Compound & Case & Theory & q_ads (Bader) [e] & Change in work function due to adsorption [eV] & Maximum harmonic vibrational wavenumber of the adsorbate [cm^-1] \\
\hline
CH2OH adsorbed on the MeCp-precovered Ir(211) surface (1.6 MeCp/nm²) & 1.82 nm² cell & rev-vdW-DF2 & -0.16 & -0.16 & 3566 \\